Computed values

MoSi (space group P4/nmm), neutral H interstitial, 32-atom cell by r²SCAN => density of states within about 0.4 eV of the Fermi level 0.337 states/eV per atom
intermetallic Mg$_2$Pd$_8$Zn (space group P4/mmm), Au-on-Mg substitution, doped with 25% gold by rev-vdW-DF2 => density of states within about 0.4 eV of the Fermi level 0.797 states/eV per atom
SrZn3Ga2 (space group P6/mmm), neutral Ga vacancy, 36-atom cell by HISS => density of states within about 0.4 eV of the Fermi level 0.259 states/eV per atom
intermetallic AlPtPd$_2$ (space group C2/m) by r²SCAN => density of states within about 0.4 eV of the Fermi level 0.695 states/eV per atom, shear modulus (Hill average) 66.62 GPa, Young's modulus (Hill average) 180.2 GPa, Poisson's ratio (Hill average) 0.352, longitudinal speed of sound in a polycrystal 4.855 km/s, transverse speed of sound in a polycrystal 2.318 km/s
intermetallic Ba$_5$Ga$_2$Al$_3$Sn (space group P$\bar{6}$m2), Cd-on-Ga substitution, doped with 12.5% cadmium by r²SCAN (remark: doubtful) => density of states within about 0.4 eV of the Fermi level 0.335 states/eV per atom
intermetallic Pt$_9$Cu$_2$In (space group P4/mmm), neutral Pt vacancy (site 3 of 4), 24-atom simulation cell by vdW-DF3-opt1 => density of states within about 0.4 eV of the Fermi level 0.881 states/eV per atom
intermetallic Ba$_3$Au$_4$Al$_4$ (space group I$\bar{4}$2m), neutral Al self-interstitial, 33-atom simulation cell by HSE06 => density of states within about 0.4 eV of the Fermi level 0.431 states/eV per atom
intermetallic Pt$_3$Ag$_2$ (space group P$\bar{3}$m1), Fe-on-Pt substitution (next to 3 Ag and 9 Pt), on 1 of 21 sublattice sites by r2SCAN+rVV10 => density of states within about 0.4 eV of the Fermi level 0.653 states/eV per atom, spin polarisation near the Fermi level -6.93 %, net spin moment of the cell 5.093 μB, largest spin moment on one atom 3.632 μB
intermetallic HfZrMoZn (space group P4mm), Ti-on-Zr substitution, on 1 of 8 sublattice sites by r²SCAN => density of states within about 0.4 eV of the Fermi level 0.824 states/eV per atom
copper oxide (CuO) (space group P4$_2$/mmc), Ge-on-O substitution, on 1 of 16 sublattice sites by HSE06 => density of states within about 0.4 eV of the Fermi level 0.320 states/eV per atom
Cu$_2$C$_3$S$_3$ (space group P$\bar{1}$), Ru-on-Cu substitution (site 1 of 3), on 1 of 8 sublattice sites by r²SCAN => density of states within about 0.4 eV of the Fermi level 0.214 states/eV per atom, spin polarisation near the Fermi level 8.38 %, net spin moment of the cell 1.015 μB, largest spin moment on one atom 0.923 μB
MAX-phase Nb$_2$GaC, Si-on-Ga substitution, on 1 of 8 sublattice sites by MGGAC => density of states within about 0.4 eV of the Fermi level 0.383 states/eV per atom
intermetallic CaPtAuAl$_2$ (space group P4/nmm) by HSEsol => density of states within about 0.4 eV of the Fermi level 0.432 states/eV per atom
MgCu4Sn-type MgLaNi$_4$, Cd-on-Mg substitution, on 1 of 4 sublattice sites by GGA-PBEsol => density of states within about 0.4 eV of the Fermi level 0.875 states/eV per atom
α-MoB$_2$, neutral interstitial C atom, 24-atom simulation cell by AM05 => density of states within about 0.4 eV of the Fermi level 0.350 states/eV per atom
intermetallic Mn$_5$Al$_8$ (space group R3m) by optB88-vdW => density of states within about 0.4 eV of the Fermi level 0.695 states/eV per atom, spin polarisation near the Fermi level -9.26 %, largest spin moment on one atom 0.804 μB